Calculated properties

RPBE//rev-vdW-DF2 gives the acetylacetonate species Ir(CH₂CH)(acac) adsorbed on the (100) face of iridium (acac: acetylacetonate) (remark: the same calculation in rev-vdW-DF2 missed its lab check) a formation energy ΔEf with respect to solid iridium and gaseous CH₄, H₂O and H₂ of 8.70 eV.
rev-vdW-DF2//r2SCAN+rVV10 gives the reaction I* + H* → HI(g) (recombinative desorption) at the two atoms of one dimer (Ge-I and Ge-H) on (001)-oriented Si with an otherwise Cl-saturated 2×1 surface reconstruction (2.36 nm² cell) (remark: not checked against measurements) a reaction energy to the separated products of 2.10 eV, an E_adsorbed products − E_reactants, before desorption of 1.30 eV and a ΔE for desorption of the volatile product of 0.79 eV.
r2SCAN ΔSCF on r2SCAN+rVV10 geometries gives a C atom (in C2H5Zn; bonded to 2 H, C and Zn) of the adsorbed product of the step O-H* + ZnEt2 → O-ZnEt* + C2H6 on amorphous Al2O3 with 7.2 OH per nm² (coverage 0.90 per nm²) (remark: its lab check passed, but had no case like this; one small patch, and a learned potential made the glass; the surface is metastable, as it has a lower form; the product may have lower forms) a C 1s binding energy (referenced to the vacuum level of the adsorbate-free surface, calibrated to one measured line) of 289.39 eV.
transition-state theory on r2SCAN+rVV10 gives a single Sn adatom on monolayer WS2 (remark: this method missed its lab check on barriers; a lower route may have been missed) an adatom hop rate per path along the easy diffusion direction at 25 °C of 800000 s⁻¹, an adatom hop rate per path along the easy diffusion direction at 100 °C of 1.4e+07 s⁻¹, an adatom hop rate per path along the easy diffusion direction at 250 °C of 3.8e+08 s⁻¹ and an adatom hop rate per path along the easy diffusion direction at 400 °C of 2.3e+09 s⁻¹.
RPBE on r2SCAN+rVV10 geometries predicts that one Na atom on free-standing pristine graphene, at 4% biaxial tension (remark: not checked against measurements) has an Eb for penetration through the sheet, from the landing site of 12.15 eV.
LAK on r2SCAN geometries gives an O atom (bonded to 2 In, 1 Ga and 1 Zn; 2.62 Å from the defect) at an O vacancy holding two H (charge +2; as one H on metal and a hydroxyl; the missing O was bonded to 1 In and 2 Ga; nearest metals Ga at 1.9 Å, Ga at 2.2 Å, In at 2.8 Å, In at 3.4 Å and In at 3.5 Å) in amorphous 3:1:1 indium-gallium-zinc oxide (remark: such values missed their lab check; a learned potential made the glass) an electric quadrupole coupling constant C_Q of the O-17 nucleus of -2.56 MHz.
r2SCAN meta-GGA gives a Ga atom (bonded to 4 O; 3.02 Å from the defect) at interstitial H (charge -1; as a hydroxyl; nearest metals Zn at 2.3 Å, Zn at 2.4 Å, Zn at 2.6 Å, Zn at 2.7 Å and Ga at 3.0 Å) in amorphous GaZnO_x (Ga/Zn = 1/2) (remark: not checked against measurements; a learned potential made the glass; metals trap two of the electrons, and in HSE06 such forms are almost never as stable as charge +1; includes a lasting rearrangement of the glass; without the cell's charged background, about 0.2 eV higher per unit of positive charge; with the core hole its sign may differ) a ΔEB(Ga 1s, initial state) with respect to the pristine-film Ga average of -0.11 eV and a Ga 1s binding energy shift in the initial-state approximation, relative to the same atom without the defect of 0.21 eV.
LAK on r2SCAN geometries gives an O atom (bonded to 3 In and 1 Zn; 2.72 Å from the defect) at interstitial H (charge -1; as H on metal; nearest metals In at 1.9 Å, In at 2.0 Å, Zn at 2.7 Å, In at 3.2 Å and In at 3.4 Å) in amorphous InZnO_x (In/Zn = 5/1) (remark: such values missed their lab check; a learned potential made the glass; usually not the lowest form at this charge) an electric quadrupole coupling constant C_Q of the O-17 nucleus of 1.67 MHz.
transition-state theory with Eckart tunneling on r2SCAN-D4//ωB97X-D3(BJ) predicts that the gas-phase addition MoO2(acac)2 + SiH2Cl2 → MoO(SiH2ClO)(acac)2Cl (acac: acetylacetonate) (remark: not checked against measurements; part of the path wasn't followed, so the barrier may be higher; may be far slower at low pressure) has a log10 k at 100 °C (high-pressure limit, k in cm³ molecule⁻¹ s⁻¹) of -21.4, a log10 k at 200 °C (high-pressure limit, k in cm³ molecule⁻¹ s⁻¹) of -20.3, a log10 k at 300 °C (high-pressure limit, k in cm³ molecule⁻¹ s⁻¹) of -19.6 and a log10 k at 400 °C (high-pressure limit, k in cm³ molecule⁻¹ s⁻¹) of -19.0.
RPBE//rev-vdW-DF2 predicts that the reaction Ni(CH2CHCH2)(Cp)* → Ni(cyclo[CCHCHCHCH])(CH2CHCH2)* + H* on Si-terminated NiSi2(111) precovered with 5.2 CH3 per nm² (1.15 nm² cell) (remark: only an estimate, as no saddle converged) has a transition-state energy referenced to the vapor-phase reactant of 2.36 eV and a change in transition-state energy from the clean surface, with both energies relative to the gas of 1.63 eV.
r2SCAN meta-GGA gives an added oxygen atom in amorphous WSi₂ (mean over cells) (remark: not checked against measurements; the glass itself settled at a site, which makes this unsure; the glass itself settled at a saddle, which makes this unsure; a learned potential made the glass) a zero-point correction to the activation energy of diffusion of -0.03 eV.
r2SCAN+rVV10 gives the etch step *GaCl2 + Cl2(g) → *GaCl2-Cl + Cl (on 1 P), where Cl is shared with Ga (Cl2 splitting its Cl-Cl bond; once the site has reacted with 2 Cl2) on clean (110) facet of GaP (1.25 nm² cell) (remark: not checked against measurements) a product energy relative to the separated reactants of -3.15 eV.
DFT-LDA predicts that P42/nmc-phase ZrO₂ with 3.12% Mg cation substitution, charge-compensated by vacancies on 1.56% of O sites, plus uncompensated vacancies on another 1.56% of O sites (stress-free, one quasi-random Zr31MgO62 cell) (remark: not checked against measurements) has an average high-frequency dielectric constant ε∞ of 5.85.
HSE06 on r2SCAN geometries gives an extra Rh atom in silicon-rich hydrogenated amorphous silicon nitride (SiN:H) with 13% H (Fermi level at mid-gap) (remark: not checked against measurements; the glass is a bond-switching model; no lower charge was tried) a most stable charge state of -1 e.
ωB97M-V//ωB97X-D3(BJ) gives the post-reaction complex of the gas-phase protolysis AlH₂F + H₂ → AlH₃ + HF (singlet) (remark: not checked against measurements) a ΔH_298 with respect to the isolated reactants of 139.2 kJ mol⁻¹.
r2SCAN meta-GGA gives a Ga atom (with a share of the trapped electrons; neighbours O at 1.88, 1.95 and 1.98 Å; nearest metal Ga at 2.52 Å; 1.64 Å from the defect) at an O vacancy holding one H (charge -1; as H on metal; the missing O was bonded to 2 Ga and 1 Zn; nearest metals Ga at 1.5 Å, Ga at 1.6 Å, Zn at 2.0 Å, Ga at 3.5 Å and Zn at 3.5 Å) in amorphous 1:3:2 indium-gallium-zinc oxide (remark: not checked against measurements; a learned potential made the glass; metals trap two of the electrons, and in HSE06 such forms are almost never as stable as charge +1; without the cell's charged background, about 0.2 eV higher per unit of positive charge; with the core hole its sign may differ) a ΔEB(Ga 1s, initial state) with respect to the pristine-film Ga average of 0.08 eV and a Ga 1s binding energy shift in the initial-state approximation, relative to the same atom without the defect of -0.33 eV.
LAK on r2SCAN geometries predicts that a Zn atom (bonded to 4 O at 1.96 to 2.03 Å) in amorphous Ga-Zn oxide (Ga:Zn = 1:1) (defect-free, quenched sample 3) (remark: such values missed their lab check; a learned potential made the glass) has an electric quadrupole interaction constant C_Q(⁶⁷Zn) of -13.3 MHz.
LAK on r2SCAN geometries gives an In atom (bonded to 6 O; to 5 O without the defect; 2.76 Å from the defect) at interstitial H (charge -1; as a hydroxyl; nearest metals In at 2.6 Å, In at 2.8 Å, In at 2.8 Å, In at 2.8 Å and Ga at 2.8 Å) in amorphous InGaO_x (In/Ga = 2/1) (remark: such values missed their lab check, which had only other elements; a learned potential made the glass; metals trap two of the electrons, and in HSE06 such forms are almost never as stable as charge +1; includes a lasting rearrangement of the glass) a ¹¹⁵In quadrupole coupling C_Q (eQV_zz/h) of 118 MHz.
RPBE//rev-vdW-DF2 predicts that the reaction Mo(CH2CHCH2)Cp(CO)2* → Mo(cyclo[CCHCHCHCH])(CH2CHCH2)(CO)2* + H* on Mo(321) precovered with 1.8 CH2CHCH2 per nm² (1.67 nm² cell) (remark: the layer rearranges into a higher form than its reference, and a lower one may exist; an adsorbate's ring lies on the surface, and has nearly left its metal; the search may have missed a lower arrangement of the layer) has an activation energy from the adsorbed reactant of 1.04 eV.
HSE06 hybrid DFT gives the complex formed by an Y substitutional on Hf and a Ta substitutional on Hf in HfO₂ (hafnia) [No. 29] (charge -1, spin 1/2, about C1 symmetry, nucleus: Hf with 7 O at 2.03 to 2.24 Å, 3.39 Å from the atom with the most spin) (remark: the electron may be partly the host's own) a net spin within the atom's Voronoi cell of 0.006 electrons and a d-projected spin magnetization within the atom's PAW sphere of 0.006 electrons.
PBEsol on HSE06 geometries predicts that Ti on In's site next to Zn on In's site in bixbyite In2O3 [Ia-3] (charge +1, spin 1/2, on the In site with 6 O at a mean 2.19 Å and the In site with 6 O at a mean 2.19 Å, about C1 symmetry, nucleus: In with 6 O at 2.15 to 2.26 Å, 2.26 Å from the atom with the most spin) (remark: a lower, rearranged state exists; the isotropic part lacks core polarization) has a Fermi contact hyperfine parameter a of ¹¹⁵In of -62.3 MHz and an anisotropic ¹¹⁵In hyperfine interaction constant b (A∥ = a + 2b) of -1.54 MHz.
HSE06 hybrid DFT gives the complex formed by a Ti substitutional on Ga and a F substitutional on O in monoclinic gallium(III) oxide (charge +1, spin 1/2, on the O site with 3 Ga at a mean 1.91 Å and the Ga site with 6 O at a mean 2.00 Å, about C1 symmetry, nucleus: Ga with 4 O at 1.83 to 1.86 Å, 3.34 Å from the atom with the most spin) (remark: rough, as it's sensitive to the k-mesh; the isotropic part lacks core polarization) a gallium-69 contact hyperfine constant of 37.3 MHz and a b(⁶⁹Ga) (axial hf term, A∥ = a + 2b) of 1.40 MHz.
ωB97M-V/SMD//B3LYP-D4 predicts that the attack of H₃PO₄ on Sn(CH₃)(OH)₂-OSn(OH)₂CH₃ (a cluster representing a tin-oxo resist) that breaks the Sn–O bond in water (3 further explicit waters, etchant at 1 mol/L, a path on which the metal first binds the new group) (remark: this method missed its lab check; a deeper minimum may come first, from which it would be higher; rough, as its top isn't a saddle; the metal has fewer neighbors than in many solids, so may react far more easily than its film; the metal may hold too few waters; ωB97M-V's barriers on metals are below measured ones; forms with a further bridge, which can be much lower, were left out) has a Gibbs free energy barrier at 25 °C (largest rise from the reactants or any preceding minimum) of 26.2 kJ mol⁻¹.
harmonic transition-state theory on r2SCAN+rVV10//rev-vdW-DF2 gives the reaction Al(iPr-amd)I* → AlI* + iPr-amd* on Al-terminated Ni2Al3(10-11) (iPr-amd: N,N'-diisopropylacetamidinate) (remark: the same calculation in rev-vdW-DF2 missed its lab check on barriers) a log10(k1/s⁻¹), forward step, T = 200 °C of -4.9, a log10(k1/s⁻¹), forward step, T = 300 °C of -1.7, a log10(k1/s⁻¹), forward step, T = 400 °C of 0.6 and a log10 kb (s⁻¹ per site, unit coverages) at 300 °C of -4.4.